DFT results

r2SCAN gives Ba3Ca2Ag4 in C2/m a mean Bader charge (Ba) of 1.05 e, a mean Bader charge (Ca) of 1.10 e and a mean Bader charge (Ag) of -1.34 e. r2SCAN+rVV10 predicts that PdRhSe4 in P2/m has a mean interband ε2 from 800 to 2500 nm of 34. r2SCAN+rVV10 gives Rh2SbTe2 in P63/mmc a states at the Fermi level per eV per atom of its element (Rh 4d) of 0.36, a states at the Fermi level per eV per atom of its element (Sb 5s) of 0.015, a states at the Fermi level per eV per atom of its element (Sb 5p) of 0.27, a states at the Fermi level per eV per atom of its element (Te 5s) of 0.020 and a states at the Fermi level per eV per atom of its element (Te 5p) of 0.42. r2SCAN+rVV10 predicts that Cs6SnCl8 in R-3 has a nearest neighbours (Sn–Cl) of 2.86 Å and a nearest neighbours (Cs–Cl) of 3.43 Å. r2SCAN gives Zr2Zn7 in R-3m an electrons per atom (filled shells, Zr 4d) of 3.6, a band centre from the Fermi level (filled shells, Zr 4d) of -1.62 eV, an electrons per atom (filled shells, Zn 3d) of 10 and a band centre from the Fermi level (filled shells, Zn 3d) of -7.63 eV. r2SCAN+rVV10 predicts that Ta2PdSe4S2 in C2/m has a quadrupole coupling size (S) of 11.5 MHz and a highest NQR line (S) of 6.38 MHz. r2SCAN predicts that Fe2Pd5Au5 in C2/m has a nearest neighbours (Fe–Pd) of 2.69 Å, a nearest neighbours (Pd–Au) of 2.74 Å and a nearest neighbours (Au–Au) of 2.78 Å. HSE06 gives EuMg2OsH8 in P-3m1 a calculated least direct gap of 2.47 eV.